Simulation summary

Crystal  Space group  System  Theory  Remark  M_tot per cell [μB]  Largest local spin magnetic moment μ_spin [μB]
BiTeCl  P63mc, hexagonal  antimony at the tellurium position (Sb(Te)), 25% Sb-doped, at a (0001) biaxial strain of +4.5% (ordered structure's axes)  LDA (VWN)  doubtful  0.224  0.067